orthorhombic ordered Mg0.5Zn0.5 (Pmma) | MACE-MPA-0 (machine-learned potential) (remark: doubtful: the cell and its end members may not have kept one structure) | mixing enthalpy (reference states: Zn and Mg, both in space group P63/mmc) -79.87 meV/atom